Calculated properties

Task: estimate the LAK on r2SCAN geometries result for an O atom (bonded to 1 In and 2 Ga at 1.84 to 2.05 Å) in amorphous InGaZnO4 (cooled at 3 K/ps) (defect-free, quenched sample 6) (remark: such values missed their lab check; a learned potential made the glass).
Answer: quadrupole coupling C_Q of ¹⁷O 5.08 MHz

Task: estimate the rev-vdW-DF2 on r2SCAN+rVV10 geometries result for the reaction Zr-O + HBr → Zr-Br + H-O of one molecule with one Zr-O bond in ZrO2 in non-crystalline form (one site chosen for a low-lying TS, d(Zr–O) = 1.96 Å, ∠Zr–O–Zr = 146°, 6 O on the attacked Zr, 2 Zr on the leaving O) (remark: barely checked against measurements; a learned potential made the glass; other bonds change too; probably about 0.2 eV too low, to judge by coupled cluster on molecules; the search is unsure in glasses with a metal).
Answer: transition-state energy (relative to the free gas and the empty glass) 1.27 eV

Task: estimate the r2SCAN+rVV10 with HSE06 band edges result for Bi-site Pt (Pt$_{\mathrm{Bi}}$) in rhombohedral Bi$_2$Se$_3$ (remark: a charge may not be stable; a further charge may be stable; this method missed its lab check).
Answer: highest stable charge 1 e and lowest stable charge -1 e

Task: estimate the transition-state theory on HSE06-D3(BJ)//r2SCAN+rVV10 result for the reaction O-Ta(NtBu)(NEtMe)2* + H2O → O-Ta(NtBu)(NEtMe)(OH)* + HNEtMe (co-reactant's ligand exchange; following O-H* + Ta(NtBu)(NEtMe)3 → O-Ta(NtBu)(NEtMe)2* + HNEtMe; the grafted Ta is bonded to one O of the surface) on α-cristobalite SiO$_2$(101) at a hydroxyl coverage of 4.9 nm⁻² (one OH per silanol Si) (lateral cell size 1.63 nm²) (remark: r2SCAN+rVV10 missed its lab check on barriers; a higher saddle may lie on the way; a lower path may exist; the products lie above the transition state; the reference surface relaxed to a lower form).
Answer: log10 of the rate of crossing the barrier in s⁻¹ (from the gas at 1 Torr, per free site, 100 °C) 1.7, log10 of the rate of crossing the barrier in s⁻¹ (from the gas at 1 Torr, per free site, 200 °C) 1.4, log10 of the rate of crossing the barrier in s⁻¹ (from the gas at 1 Torr, per free site, 300 °C) 1.3, log10 of the rate of crossing the barrier in s⁻¹ (from the gas at 1 Torr, per free site, 400 °C) 1.2, log10 of the rate constant of crossing the barrier in s⁻¹ (from the adsorbed state, 100 °C) 4.3 and log10 of the rate constant of crossing the barrier in s⁻¹ (from the adsorbed state, 200 °C) 5.8

Task: estimate the r2SCAN+rVV10 result for an F atom (bonded to Mo; F-Mo 1.86 Å) of intact adsorbed MoF6 on bare β-Ga2O3(010) (coverage 0.73 per nm²) (remark: the surface is metastable, as it has a lower form; partly dissociated, with a bond stretched by over 18%; at best metastable, as a reacted form is lower; a bond of the surface opens).
Answer: height above the adsorbate-free surface's top heavy atom 3.4 Å

Q: What does rev-vdW-DF2 with spin-orbit coupling give for a 4-layer stack of GaS in AbbA CaaC AccA CbbC stacking (sites lettered from the bottom, anions in capitals) (remark: not checked against measurements)?
A: The mean electrostatic potential at layer 2's atoms minus layer 1's (from the bottom) is 26.0 mV, the mean electrostatic potential at layer 3's atoms minus layer 2's (from the bottom) is 0.0 mV and the mean electrostatic potential at layer 4's atoms minus layer 3's (from the bottom) is -25.9 mV.

Q: What does G0W0@ωB97X-D3(BJ)//ωB97X-D3(BJ) give for gaseous B(NH2)2 (name: diamidoboron) (remark: not checked against measurements)?
A: The binding energy of occupied level 1 (counted from the highest, with levels of like energy grouped) is 7.9 eV, the binding energy of occupied level 2 (counted from the highest, with levels of like energy grouped) is 9.8 eV, the binding energy of occupied level 3 (counted from the highest, with levels of like energy grouped) is 11.8 eV, the binding energy of occupied level 4 (counted from the highest, with levels of like energy grouped) is 15.3 eV, the binding energy of occupied level 5 (counted from the highest, with levels of like energy grouped) is 17.0 eV and the binding energy of occupied level 6 (counted from the highest, with levels of like energy grouped) is 17.5 eV.

Task: estimate the r²SCAN result for an ordered alloy with O substituting for 1 of 8 N atoms in Al1 N1 (space group P6$_3$mc, no. 186) (wurtzite structure, neutral Al$_8$N$_7$O supercell, space group Cm, sheared on (10-10) along [-12-10], all other stress components relaxed) (remark: the cell distorts with no load, and only one orientation of that was followed).
Answer: magnetic moment (per 16-atom cell, at 17.5% shear strain) 1 μB, magnetic moment (per 16-atom cell, at 21% shear strain) 1 μB, magnetic moment (per 16-atom cell, at 22.6% shear strain) 1 μB and magnetic moment (per 16-atom cell, at 24.5% shear strain) 1 μB